Computed values

PBEsol run on A1 (fcc) Cu as an ideal crystal, pulled normal to (114) at 0 K with the lateral lattice held and no shear, in its smallest cell, which allows no slip, tension positive finished: normal stress under 0% tensile strain = 0.1 GPa, normal stress under 3% tensile strain = 6.0 GPa, normal stress under 6% tensile strain = 10.8 GPa, normal stress under 9% tensile strain = 14.7 GPa, normal stress under 12% tensile strain = 17.8 GPa, normal stress under 15% tensile strain = 20.2 GPa